Simulation summary

The (210) surface of TiVMo2 (space group Fm-3m) was studied in r2SCAN, where its E_vac − E_F equals 4.05 eV. Within r2SCAN, the (110) surface of FeSi (space group Pm-3m) (no spin) is found to have an E_vac − E_F of 4.97 eV. a (110)-oriented ScTeSe4 surface (space group C2/m) was studied in r2SCAN+rVV10, where its E_vac − E_F equals 4.91 eV. A (20-1) slab of Sc3PtGe3 (scandium platinum germanide) (space group C2/m) was studied in r2SCAN, where its E_vac − E_F equals 3.26 eV. Within r2SCAN, a (31-1) slab of Nb2NiSi2 (niobium nickel silicide) (space group C2/m) (no spin) is found to have an E_vac − E_F of 4.49 eV. Within r2SCAN, the (101) surface of IrZnIn (space group Pnma) is found to have an E_vac − E_F of 4.13 eV. A (10-10) slab of HfZr4N (hafnium zirconium nitride) (space group P63/mmc) was studied in r2SCAN, where its E_vac − E_F equals 3.71 eV. Within r2SCAN, a (103) slab of Ru4AlGe3 (ruthenium aluminum germanide) (space group P4/mmm) is found to have an E_vac − E_F of 4.59 eV. a (0001)-oriented intermetallic Pr2Ir3Al surface (space group P63/mmc) was studied in r2SCAN, where its E_vac − E_F equals 2.62 eV. a (102)-oriented intermetallic Ti2ZnAl surface (space group P4/mmm) was studied in r2SCAN, where its E_vac − E_F equals 4.36 eV. a (10-12)-oriented Zr2PbC MAX phase surface was studied in PBEsol, where its E_vac − E_F equals 3.36 eV. a (10-10)-oriented C40 TiSi2 surface was studied in PBEsol, where its E_vac − E_F equals 3.84 eV. Measurements on TiSi2 (Fddd) find a work function of 4.1 eV. A (010) slab of TlCu2Te3 (thallium copper telluride) (space group Cc) was studied in r2SCAN+rVV10, where its E_vac − E_F equals 5.19 eV. a (411)-oriented intermetallic Nb5Ga3 surface (space group I4/mcm) was studied in r2SCAN, where its E_vac − E_F equals 4.15 eV. A (10-14) slab of In2BiTe (indium bismuth telluride) (space group R-3m) was studied in RPBE, where its E_vac − E_F equals 4.18 eV. Within r2SCAN+rVV10, the (001) surface of La5SnSe4 (space group I4/m) is found to have an E_vac − E_F of 2.72 eV. a (100)-oriented intermetallic Ti6NbRh5 surface (space group Immm) was studied in r2SCAN, where its E_vac − E_F equals 4.31 eV. a (110)-oriented intermetallic Nb3W surface (space group Fm-3m) was studied in r2SCAN, where its E_vac − E_F equals 4.59 eV. A (013) slab of SrRhSi2 (strontium rhodium silicide) (space group P21/m) was studied in r2SCAN, where its E_vac − E_F equals 3.36 eV. Within r2SCAN, the (210) surface of TbPdGe (space group Pnma) is found to have an E_vac − E_F of 3.87 eV. The (111) surface of LiZrGa2 (space group P4/mmm) was studied in r2SCAN, where its E_vac − E_F equals 3.75 eV. Within PBEsol, a (100)-oriented intermetallic Mg2ZrIr3 surface (space group Cmmm) is found to have an E_vac − E_F of 4.46 eV. Within r2SCAN, a (10-12)-oriented hexagonal WSi2 surface is found to have an E_vac − E_F of 4.78 eV. Experimentally, WSi2 (I4/mmm) has a work function of 4.7 eV (approximate mid-value of reported values). Within r2SCAN, a (10-1) slab of Y3SnSe2 (yttrium tin selenide) (space group C2/m) is found to have an E_vac − E_F of 3.22 eV.